Formula & Symmetry & Theory & Elastic constant C44 [GPa] & ν (Hill average) & Longitudinal sound velocity v_l (polycrystalline) [km/s] & Transverse acoustic velocity v_T in polycrystalline form [km/s] & Debye temperature from elastic constants [K] \\
\hline
Na2 Se4 Ta1 V1 & P-6m2, no. 187 & MACE-MPA-0 (machine-learned potential) & 29.42 & 0.238 & 4.085 & 2.394 & 288.3 \\